DFT results

Q: What does TM give for the (100) face of BaAu2InSn [I-4m2, #119] (6.9 Å slab)?
A: The WF is 3.6 eV.

Task: estimate the r²SCAN result for a neutral Y vacancy in Y3PdNiCuAl3 [P3, #143] (27-atom supercell, referenced to the pure elements).
Answer: energy of formation 3.5 eV